Calculated properties

wurtzite GaN in P63mc, Be on Ga's site next to In on Ga's site, charge 0, spin 1/2, about C1 symmetry by r2SCAN on HSE06 geometries → integrated spin density summed over all Be sites 0.00 electrons, integrated spin density summed over all Ga sites -0.02 electrons, integrated spin density summed over all In sites 0.00 electrons, integrated spin density summed over all N sites 1.02 electrons
hydroxylated α-Al2O3(0001), with 15.3 bridging OH per nm², C atom (in C8H17Cu2N2; bonded to H, N and 2 C; one of 2 alike) of the adsorbed product of the step O-H* + [Cu(iPr-amd)]2 → O-Cu2(iPr-amd)* + HiPr-amd (iPr-amd = N,N'-diisopropylacetamidinato), coverage 0.73 per nm² by HSE06 ΔSCF on r2SCAN+rVV10 geometries (remark: not checked against measurements; the product may have lower forms) → core-level C 1s binding-energy shift (relative to C bonded to H, N and 2 C in gaseous [Cu(iPr-amd)]2) -0.46 eV
thermal ALD of Mo2N on Mo/N-terminated β-Mo2N(001) from Mo((CH3)3CN)2(N(CH3)2)2, then NH3, then H2, doses: 10 Pa for 2 s then 100 Pa for 10 s then 100 Pa for 10 s, with 5 s purges by a mean-field microkinetic model on r2SCAN+rVV10//rev-vdW-DF2 (worse than guessing on published processes) (remark: this model missed its lab check; the model lacks some of a nitride's states, so a lack of growth may be false; the model has no sink for the precursor's carbon, so any that stays limits growth; saturation is unsure, as dense layers rebuild the surface; no growth of Mo2N, with solid C favoured; that may be false, as this functional puts deposition too far uphill) → net Mo GPC at 200 °C 0.0084 atoms/nm², net N GPC at 200 °C 0.0084 atoms/nm²
gas-phase reaction SiBr4 + H2O2 → SiBr3OOH + HBr by transition-state theory with Eckart tunneling on ωB97M-V//ωB97X-D3(BJ) (remark: this method missed its lab check on rates) → high-pressure-limit log₁₀(reaction efficiency per collision) at 100 °C -17.4, high-pressure-limit log₁₀(reaction efficiency per collision) at 200 °C -14.7, high-pressure-limit log₁₀(reaction efficiency per collision) at 300 °C -13.0, high-pressure-limit log₁₀(reaction efficiency per collision) at 400 °C -11.7
amorphous In-Ga-Zn oxide (In:Ga:Zn = 2:3:1), O atom (bonded to 2 In and 1 Zn; 2.57 Å from the defect) at interstitial H (charge -1; as H on metal; nearest metals Ga at 1.7 Å, Zn at 1.8 Å, Ga at 2.7 Å, Ga at 3.1 Å and In at 3.2 Å) by LAK on r2SCAN geometries (remark: such values missed their lab check; a learned potential made the glass; usually not the lowest form at this charge; the sign means little, as η is near 1) → nuclear quadrupole coupling constant C_Q of ¹⁷O -2.32 MHz
Si3H8* → SiH3SiH2SiH2* + H* on Co/Si-terminated CoSi(100) with 0.6 iPr-dad per nm², 1.56 nm² cell, iPr-dad: 1,4-diisopropyl-1,4-diazabutadiene by r2SCAN+rVV10//rev-vdW-DF2 (remark: the same calculation in rev-vdW-DF2 missed its lab check on clean surfaces' barriers; the slab's lower magnetic state isn't used) → ETS − E(gas-phase reactant) -3.51 eV
a shorted capacitor of wurtzite Zn0.67Mg0.33O (0001) between Zr(0001) electrodes, 8 cation planes thick, ordered alloy with zigzag chains of the rarer cation, hcp Zr strained to fit the film, single domain by PBEsol on r2SCAN+rVV10 geometries (remark: not checked against measurements; an interface reacted; carriers spilled into the film in r2SCAN+rVV10, so barriers and fields reflect a pinned band edge, not the interface) → electric field in the film perpendicular to the interfaces (positive in the polarisation direction) 3.9 MV/cm
single adatom of Co on Al(111) with one quarter of its top-layer sites taken by Ti by RPBE (remark: not checked against measurements; the adatom is metastable, as it's lower once it enters or rearranges the surface; functionals disagree on its spin; the added element's arrangement is assumed) → lowest-barrier direction's hop activation energy 0.437 eV
amorphous InGaZnO4 slab bearing 6.9 OH per square nanometer of surface, band of the O-H stretch of OH bonded to Ga and In (one mode per cell) at the reacting site after the step O-SiH2(NHtBu)* + H2O → O-SiH2(OH)* + tBuNH2 (earlier: SiH2(NHtBu)2 binds at O-H and loses NHtBu as tBuNH2), cell area 1.2 nm² by rev-vdW-DF2 (remark: such values missed their lab check in r2SCAN+rVV10; one small patch, and a learned potential made the glass; the product may have lower forms) → harmonic vibrational frequency 3619 1/cm
a single Re adatom on Cu(100) by PBEsol (remark: the same calculation in r2SCAN+rVV10 missed its lab check on barriers; functionals disagree on its spin) → lowest-barrier direction's hop activation energy 0.901 eV, adatom–substrate atom exchange barrier 0.530 eV
an As vacancy near the interface of Al2O3 on cation-terminated In0.5Ga0.5As(001), 2.0 Å into the In0.5Ga0.5As from interface 1, the upper cation-terminated (001) face of In0.5Ga0.5As against Al2O3, at a site bonded to 2 Ga + 2 In by HSE06 (remark: one site in one model; one charge is only metastable; includes a wider rearrangement of the stack; not converged with the cell's size; this method missed its lab check) → ε(-2/-3) − E_VBM, a-Al2O3 3.64 eV, depth of the (-2/-3) defect level below the conduction band edge of amorphous Al2O3 1.80 eV
amorphous SiO2 slab bearing 4.1 OH per square nanometer of surface, band of the Si-O stretch of O bonded to Hf and Si (mixed with the Hf-O stretch of O bonded to Hf and Si; one mode per cell) at the reacting site before the step O-H* + O-HfI3* → (O)2HfI2* + HI (earlier: HfI4 binds at O-H and loses I as HI), cell area 1.5 nm² by PBEsol (remark: not checked against measurements; one small patch, and a learned potential made the glass) → IR intensity per cell with the field normal to the surface 340 km/mol